| crystal | space group | functional | remark | formation energy referenced to the Fm-3m phases of AgSbF6 and AgSbH6 [meV per atom] |
|---|---|---|---|---|
| AgSbH4F2 | I4/mmm | DFT (LDA) | doubtful: it includes the strain energy of another functional's geometry | -3.395 |